Calculated properties

formula & space group & method & result & expt. \\
\hline
NiTa2O6 & P42/mnm & r²SCAN+U, with HSE06's ε∞ & static dielectric constant 30 & static permittivity 25 (ceramic, microwave frequency) \\
BaCoTeO$_6$ & P312, No. 149 & HSE06 & theoretical VBM–CBM gap 3.1 eV & - \\
BaSr3Bi2O & I4mm & r²SCAN+rVV10 & ΔH$_f$ -1.8 eV atom⁻¹ & - \\
In$_4$Te$_3$ & Pnnm, No. 58 & phonons at Γ and the response to a field (r²SCAN+rVV10) & zero-frequency dielectric constant ε(0) given to AMSET 31.1; effective polar optical phonon energy 13 meV & - \\
Ti$_2$SiAs$_3$ & P$\bar{4}$m2, No. 115 & r2SCAN & bulk modulus 127 GPa & - \\
Cu$_2$SnTeS$_2$ & Cmc2$_1$, No. 36 & r²SCAN+rVV10 & theoretical VBM–CBM gap 0.0 eV & - \\
BiTiNbO6 & Pna21 & HSE06 & theoretical VBM–CBM gap 3.7 eV & - \\
Cu$_2$HgSiTe$_3$S & Cm, No. 8 & r²SCAN's bands fitted to HSE06's (with spin-orbit coupling) & input bandgap (HSE06+SOC) 0.80 eV & - \\